Computed values

DFT (PBEsol) run on vacancy-compensated Ho-doped HfO2 (monoclinic, P21/c) with 6.25% Ho on cation sites and 1.56% vacancies on O sites, stress-free, Hf30Ho2O63 SQS supercell, one configuration (remark: not checked against measurements) finished: energy above the polar orthorhombic phase (Pca2_1) = -50.9 meV per formula unit
r²SCAN ΔSCF on r²SCAN+rVV10 geometries run on bare Pd(111) slab, F atom (bonded to 2 Pd of the surface) of reacted ClF3 (split into Cl (on Pd) and 3 × F (on Pd)), surface coverage 0.95 nm⁻² (remark: not checked against measurements; other products may be lower) finished: ΔEB(F 1s) + Φ(adsorbate-free surface), relative to the average over 3 F bonded to Cl in gaseous ClF3 = -6.02 eV, initial-state part of the F 1s shift (relative to F bonded to Cl in gaseous ClF3, a mean over 3 such atoms, after adding the adsorbate-free surface's work function) = -2.21 eV, final-state (screening) part of the F 1s shift (relative to F bonded to Cl in gaseous ClF3, a mean over 3 such atoms, after adding the adsorbate-free surface's work function) = -3.81 eV
r2SCAN meta-GGA run on low-density amorphous InGaZnO4 (4.75 g/cm³), O atom (bonded to 2 In and 1 Zn; 3.19 Å from the defect) at interstitial H (charge -1; as a hydroxyl; nearest metals Zn at 2.6 Å, Zn at 2.7 Å, In at 3.0 Å, Ga at 3.5 Å and In at 3.8 Å) (remark: such values missed their lab check; a learned potential made the glass; the structure isn't a minimum in HSE06; metals trap two of the electrons, and in HSE06 such forms are almost never as stable as charge +1; includes a lasting rearrangement of the glass) finished: C_Q(¹⁷O) = 4.75 MHz, asymmetry parameter η of the electric field gradient tensor = 0.85
transition-state theory on r²SCAN+rVV10 run on α-cristobalite SiO2(101) terminated by 4.9 non-geminal single silanol groups per nm², reaction O-SiMe(OMe)2* + O3 → O-Si(OMe)2(OOOMe)* (oxidant's insertion; following O-H* + SiMe(OMe)3 → O-SiMe(OMe)2* + MeOH; the grafted Si is bonded to one O of the surface), 1.63 nm² simulation cell (remark: not checked against measurements; a spin crossing wasn't calculated; one determinant describes ozone poorly; other bonds change too) finished: log10 of the rate coefficient in s⁻¹ for crossing the barrier out of the adsorbed state at 300 °C = 3.8, log10 of the rate coefficient in s⁻¹ for crossing the barrier out of the adsorbed state at 400 °C = 4.9
HSE06 on r²SCAN geometries run on amorphous oxide of In and Zn in the atomic ratio 1:2, Zn atom (bonded to 4 O at 1.99 to 2.10 Å), quenched structure 6, no defects (remark: such values missed their lab check; a learned potential made the glass) finished: ⁶⁷Zn NMR quadrupolar coupling parameter C_Q = 15.7 MHz
r2SCAN meta-GGA run on a-In–Ga–Zn–O with cation ratio In:Ga:Zn = 1:1:2, O atom (bonded to 1 Ga and 3 Zn; 3.59 Å from the defect) at interstitial H (charge -1; as a hydroxyl; nearest metals Ga at 2.3 Å, Ga at 2.4 Å, In at 2.8 Å, In at 2.8 Å and Zn at 2.9 Å) (remark: not checked against measurements; a learned potential made the glass; it may ionize in a larger cell; metals trap two of the electrons, and in HSE06 such forms are almost never as stable as charge +1; includes a lasting rearrangement of the glass; without the cell's charged background, about 0.2 eV higher per unit of positive charge; with the core hole its sign may differ) finished: initial-state chemical shift of the O 1s binding energy from its mean in the defect-free film = 0.53 eV, defect-induced initial-state shift in the O 1s binding energy of the same atom = -0.08 eV
ωB97M-V/SMD//B3LYP-D4 run on third intermediate in the aqueous cleavage of the Si-Si bond of SiF3-Si(SiH3)2GeH3 (a cluster model of SiGe) by F⁻, 3 further explicit waters, etchant at 1 mol/L, associative path; at this point: with the bond broken and a new group on the center finished: IAO-derived charge of the silicon center = 2.08 e, IAO-derived partial atomic charge on the Si being displaced = -0.47 e, Wiberg bond order of the new Si–O bond = 0.58
r2SCAN meta-GGA run on polar orthorhombic (Pca21) HfO2 with In on 6.25% of the cation sites and compensating vacancies on 1.56% of the O sites, clamped to the polar phase's (001) plane at 0% biaxial strain, in its own lowest orientation, one quasi-random Hf30In2O63 cell (remark: not checked against measurements) finished: computed band gap Eg (counting any defect levels) = 4.01 eV
DD-r²SCAN run on ZrSiO4 (I41/amd), Al on Si's site next to P on Si's site, in its lowest form at each charge (remark: not checked against measurements) finished: E(+1/0) - E_VBM = 1.11 eV, rate of change with pressure of ET − EV for the (+1/0) level = -5 meV/GPa, linear pressure coefficient of E_CBM − ε(+1/0) = 32 meV/GPa
harmonic transition-state theory on optB88-vdW//rev-vdW-DF2 run on the reaction SiHCl3* → SiCl3* + H* on Ni/Si-terminated NiSi(111) precovered with 1.9 (EtCp) per nm², 1.54 nm² cell (remark: the same calculation in rev-vdW-DF2 missed its lab check on clean surfaces' barriers; any barrier to entering the layer is left out; the saddle is mainly another motion than the bond's breaking; may be too fast, as any rise to the separated fragments isn't counted) finished: log10 γ (reaction probability per gas-phase collision with the surface, no blocking by the layer, 300 °C) = -1.2
ωB97M-V/C-PCM//B3LYP-D4 run on scission by aqueous OH⁻ of the Zr–N bond in a ZrF3-NHZr(OH)3 cluster modeling the oxidized surface of zirconium nitride, 1 M etchant, +3 explicit H2O, hydrolytic cleavage (remark: this method missed its lab check; the metal has fewer neighbors than in many solids, so may react far more easily than its film; the metal may hold too few waters; ωB97M-V's barriers on metals are below measured ones; forms with a further bridge, which can be much lower, were left out) finished: Gibbs free energy of activation ΔG‡ at 25 °C for the greatest climb from the reactants or any previously reached minimum = 102.1 kJ/mol, log10(k_Eyring/s⁻¹) per bond at 25 °C with 1 mol/L etchant = -5.1
PBE0-D3(BJ) on r²SCAN+rVV10 geometries run on a-SrTiO3, reaction Sr-O + HF → Sr-F + H-O of one molecule with one Sr-O bond, for cleavage of one typical Sr–O bond of length 2.66 Å, Sr center bound to 6 O, departing O bound to 1 Ti and 3 Sr, angles at O of 96°, 98° and 107° to the bond (remark: a learned potential made the glass) finished: computed Γ-point band gap of the cell before the molecule is introduced = 5.25 eV
PBEsol on HSE06 geometries run on MgO, Li substituting for Mg paired with Sc substituting for Mg (Li_{Mg}–Sc_{Mg}), charge +1, spin 1/2, about Cs symmetry, nucleus: O with 5 Mg at 2.06 to 2.11 Å and 1 Li at 2.07 Å, 2.99 Å from the atom with the most spin, mean of 2 alike (remark: HSE06, which gave the structure, may spread the hole too far) finished: ¹⁷O Fermi contact term = -2.22 MHz, ¹⁷O anisotropic hfi parameter (A∥ − a)/2 = -9.65 MHz, ¹⁷O quadrupolar coupling constant CQ = -1.14 MHz, integrated spin magnetization in the atom's Voronoi volume = 0.063 electrons
r2SCAN meta-GGA run on GaN, Li substituting for Ga paired with Mn substituting for Ga (Li_{Ga}–Mn_{Ga}), charge 0, Cs symmetry, local vibrational mode: the 6th highest of 7, mostly of atoms other than the defect's Li, in a phonon gap (remark: its lab check passed, but had no case like this) finished: ν_harm = 393 1/cm, mode wavenumber in the harmonic approximation (one N 2.21 Å from the defect's Li labelled as ¹⁵N rather than ¹⁴N) = 384 1/cm
r2SCAN meta-GGA run on regular Si-Si bond with added 2 H near the interface of SiO2 on relaxed Si0.25Ge0.75(001), located in Si0.25Ge0.75, interface 2 at a distance of 0.7 Å (remark: one site in one model; not checked against measurements) finished: energy released on binding 2 free H atoms at constant charge 0 = 4.79 eV, Eb relative to 2 isolated H atoms (Eb > 0 if bound), EF at the valence band maximum of Si0.25Ge0.75 = 4.79 eV, binding energy w.r.t. 2 gas-phase H atoms (positive when bound), mid-gap Fermi level of Si0.25Ge0.75 = 4.79 eV, energy gained on binding 2 isolated hydrogen atoms, Fermi level at the CBM of Si0.25Ge0.75 = 4.79 eV
ωB97M-V//r²SCAN+rVV10 run on FeF3(01-12) at its fivefold site, reaction Fe* + 3 F* + 3 Hhfac(g) → Fe vacancy + Fe(hfac)3(g) + 3 HF(g) at a top Fe atom (originally bonded to 5 F), 1.33 nm² cell (remark: r2SCAN+rVV10 missed its lab check on which materials etch; another spin state is close in energy) finished: overall reaction energy per removed atom = 3.23 eV